Calculated properties

compound & case & functional & remark & result \\
\hline
α-cristobalite SiO$_2$(101) with a single-silanol density of 4.9 nm⁻² & band of the Si-O stretch of OH bonded to Hf and Si (one mode per cell) at the reacting site before the step O-Hf(OMe)3* → O-HfH(OMe)2* + H2C=O (earlier: Hf(OMe)4 monomer binds at O-H and loses OMe as MeOH), lateral cell size 1.6 nm² & r²SCAN+rVV10 & not checked against measurements & infrared intensity (per cell, field normal to the surface) 59 km/mol \\
amorphous Si3N4 with 4.3 NH2 and 4.3 NH per nm² & band of the rock of NH2 bonded to Si (mixed with the motion of the slab's own bonds; Si-N stretch of NH2 bonded to Si; the lower in wavenumber of 2 such; 4 modes per cell) at the reacting site before the step N-H* + HfCl4 → N-HfCl3* + HCl, 1.2 nm² cell & GGA-PBEsol & not checked against measurements; one small patch, and a learned potential made the glass; rough, from few k-points & infrared intensity (per cell, summed over both in-plane directions) 1300 km/mol \\
OH/H-terminated Si(100)-(2×1) (one of each per dimer, all OH on the same side of the dimer row) & band of the antisymmetric Mo-O stretch of O bonded to Mo and Si (mixed with the Si-O stretch of O bonded to Mo and Si; one mode per cell) at the reacting site after the step O-H* + O-MoO2Cl* → (O)2MoO2* + HCl (earlier: MoO2Cl2 binds at O-H and loses Cl as HCl), lateral cell size 1.2 nm² & rev-vdW-DF2 & not checked against measurements; the product may have lower forms & infrared intensity (per cell, field normal to the surface) 0.0 km/mol \\